Task: estimate the hybrid DFT (HSE06) result for Zn-Ge co-doped wurtzite AlN with 12.5% Zn and 12.5% Ge on the cation sites (stress-free, one quasi-random Al36Zn6Ge6N48 cell) (remark: the same calculation in r2SCAN+rVV10 missed its lab check).
Answer: electromechanical coupling coefficient k_t² 4.5 %

Task: estimate the hybrid DFT (HSE06) result for wurtzite AlN with Sc on 12.5% of the cation sites (stress-free, one quasi-random Al42Sc6N48 cell) (remark: the same calculation in r2SCAN+rVV10 missed its lab check).
Answer: electromechanical coupling coefficient k_t² 11.0 %

Q: What does DFT (PBEsol) give for wurtzite Ga0.75Sc0.25N containing 8.33 at.% indium relative to total cations (stress-free, one quasi-random Ga32Sc12In4N48 cell) (remark: not checked against measurements)?
A: The electromechanical coupling coefficient k_t² is 7.0 %.

Q: What does DFT (LDA) give for silicon-doped wurtzite Al0.75Sc0.25N (6.25% of the cation sites) with 2.08% compensating cation vacancies ((0001) film at -3% biaxial strain, one quasi-random Al32Sc12Si3N48 cell) (remark: the same calculation in r2SCAN+rVV10 missed its lab check)?
A: The electromechanical coupling coefficient k_t² is 7.4 %.

Task: estimate the hybrid DFT (HSE06) result for Zn-Ta co-doped wurtzite AlN with 25% Zn and 12.5% Ta on the cation sites (stress-free, one quasi-random Al30Zn12Ta6N48 cell) (remark: the same calculation in r2SCAN+rVV10 missed its lab check).
Answer: electromechanical coupling coefficient k_t² 8.8 %

Q: What does DFT (PBEsol) give for wurtzite GaN containing 16.7 at.% scandium relative to total cations ((0001) film at +3% biaxial strain, one quasi-random Ga40Sc8N48 cell) (remark: not checked against measurements)?
A: The electromechanical coupling coefficient k_t² is 11.1 %.

Q: What does DFT (LDA) give for wurtzite AlN with Li on 4.17% of the cation sites and Ti on 8.33% of the cation sites (stress-free, one quasi-random Al42Ti4Li2N48 cell) (remark: the same calculation in r2SCAN+rVV10 missed its lab check)?
A: The electromechanical coupling coefficient k_t² is 9.9 %.

Q: What does DFT (LDA) give for wurtzite GaN containing 8.33 at.% erbium relative to total cations (stress-free, one quasi-random Ga44Er4N48 cell) (remark: not checked against measurements)?
A: The electromechanical coupling coefficient k_t² is 3.4 %.

Task: estimate the r2SCAN+rVV10 result for hafnium-doped wurtzite AlN (6.25% of the cation sites) with 2.08% compensating cation vacancies ((0001) film at -2% biaxial strain, one quasi-random Al44Hf3N48 cell) (remark: this method missed its lab check).
Answer: electromechanical coupling coefficient k_t² 4.8 %

Q: What does DFT (PBEsol) give for Mg-V co-doped wurtzite AlN with 16.7% Mg and 8.33% V on the cation sites (stress-free, one quasi-random Al36Mg8V4N48 cell) (remark: the same calculation in r2SCAN+rVV10 missed its lab check)?
A: The electromechanical coupling coefficient k_t² is 9.3 %.

Task: estimate the hybrid DFT (HSE06) result for B-Y co-doped wurtzite AlN with 4.17% B and 4.17% Y on the cation sites (stress-free, one quasi-random Al44B2Y2N48 cell) (remark: the same calculation in r2SCAN+rVV10 missed its lab check).
Answer: electromechanical coupling coefficient k_t² 7.3 %

Q: What does hybrid DFT (HSE06) give for wurtzite AlN with Mg on 25% of the cation sites and W on 8.33% of the cation sites (stress-free, one quasi-random Al32Mg12W4N48 cell) (remark: the same calculation in r2SCAN+rVV10 missed its lab check)?
A: The electromechanical coupling coefficient k_t² is 11.1 %.